Crystal & Space group & Theory & Remark & Bulk modulus divided by modulus of rigidity & Longitudinal sound velocity [km/s] & Shear-wave speed c$_s$ [km/s] & Average speed of sound [km/s] & Debye temp. [K] & Minimum lattice thermal conductivity κ$_{min}$ [W m-1 K-1] \\
\hline
C10H8CdClN3O2 & P-1 & r2SCAN+rVV10 & - & 2.89 & 2.82 & 1.37 & 1.54 & 207 & 0.63 \\
Ca2ScRuO6 & P21/c & r2SCAN meta-GGA & - & 1.86 & 8.01 & 4.48 & 4.99 & 652 & 1.8 \\
NbFeSn & F-43m, No. 216 & r2SCAN meta-GGA & metallic, and in good metals electrons carry most of the heat & 1.77 & 5.32 & 3.02 & 3.36 & 380 & 0.91 \\
Hf$_3$TaFe$_4$ & P4/mmm, No. 123 & r2SCAN meta-GGA & metallic, and in good metals electrons carry most of the heat & 2.11 & 4.65 & 2.50 & 2.80 & 336 & 0.88 \\
Y$_3$SnB & Pm-3m, No. 221 & r2SCAN meta-GGA & metallic, and in good metals electrons carry most of the heat & 1.23 & 5.26 & 3.29 & 3.62 & 367 & 0.76 \\
NiCuP & P4/nmm, No. 129 & r2SCAN meta-GGA & metallic, and in good metals electrons carry most of the heat & 4.49 & 5.38 & 2.23 & 2.52 & 327 & 1.0 \\
Hf$_2$Fe$_9$Al$_8$ & R-3m, No. 166 & r2SCAN meta-GGA & metallic, and in good metals electrons carry most of the heat & 1.31 & 6.12 & 3.77 & 4.15 & 515 & 1.3 \\
Sc$_8$Ge$_3$Se$_4$S & R-3m, No. 166 & r2SCAN meta-GGA & metallic, and in good metals electrons carry most of the heat & 1.47 & 5.84 & 3.49 & 3.86 & 420 & 0.95 \\
Ba2NiPtN & P4/mmm & r2SCAN meta-GGA & metallic, and in good metals electrons carry most of the heat & 2.28 & 3.77 & 1.98 & 2.22 & 233 & 0.54 \\
Cu$_3$(OH)$_2$F$_4$ & P2$_1$/c, No. 14 & r2SCAN meta-GGA & - & 2.10 & 4.89 & 2.64 & 2.95 & 406 & 1.2 \\
Fe$_{10}$OF$_{19}$ & Amm2, No. 38 & r2SCAN+U & - & 3.43 & 6.06 & 2.78 & 3.13 & 406 & 1.2 \\
ZnScMo$_3$O$_8$ & Cc, No. 9 & r2SCAN+U & - & 3.04 & 6.21 & 2.97 & 3.34 & 432 & 1.3 \\
CsYbS2 & P63/mmc & r2SCAN+rVV10 & - & 1.72 & 3.82 & 2.19 & 2.43 & 239 & 0.50 \\
gadolinium monobismuthide (GdBi) & Fm-3m, No. 225 & r2SCAN+rVV10 & metallic, and in good metals electrons carry most of the heat & 1.64 & 3.33 & 1.93 & 2.15 & 201 & 0.40 \\
Ba$_2$Ag$_2$TeSe$_2$ & C2/m, No. 12 & r2SCAN+rVV10 & - & 2.42 & 3.27 & 1.69 & 1.89 & 178 & 0.37 \\
BiGaO$_2$S & P4mm, No. 99 & r2SCAN meta-GGA & - & 2.39 & 4.90 & 2.54 & 2.84 & 335 & 0.87 \\
Sc$_3$Mg$_2$Co & Cmmm, No. 65 & r2SCAN meta-GGA & metallic, and in good metals electrons carry most of the heat & 1.96 & 5.26 & 2.90 & 3.23 & 344 & 0.79 \\
La5AsP4 & Immm & r2SCAN+rVV10 & - & 1.61 & 5.15 & 3.00 & 3.33 & 327 & 0.67 \\
Ru2Te3Se & Pm & r2SCAN+rVV10 & metallic, and in good metals electrons carry most of the heat & 1.67 & 3.40 & 1.96 & 2.18 & 228 & 0.50 \\
Nb3AuC2 & P63/mmc & r2SCAN meta-GGA & metallic, and in good metals electrons carry most of the heat & 2.41 & 5.92 & 3.06 & 3.42 & 425 & 1.2 \\
bismuth iron oxide (BiFeO$_3$) & C2/c, No. 15 & r2SCAN+U & - & 1.79 & 4.97 & 2.81 & 3.13 & 402 & 1.1 \\
Nb2MoRh9 & P4/mmm & r2SCAN meta-GGA & metallic, and in good metals electrons carry most of the heat & 1.74 & 6.51 & 3.71 & 4.12 & 505 & 1.3 \\
MnSO$_3$·3H$_2$O & P2$_1$2$_1$2$_1$, No. 19 & r2SCAN+U+rVV10 & - & 2.22 & 5.57 & 2.95 & 3.30 & 471 & 1.5 \\
Mg$_5$Rh$_6$P & Immm, No. 71 & r2SCAN meta-GGA & metallic, and in good metals electrons carry most of the heat & 1.88 & 5.64 & 3.15 & 3.50 & 431 & 1.1 \\